r2SCAN run on SrBi3 (Pm-3m) finished: shear modulus G = 13 GPa, modulus of elasticity = 35 GPa